compound	symmetry	functional	volume [Å³/atom]
Cu1 Hf1 Ti2	P4/mmm	MS-PBEl	16.9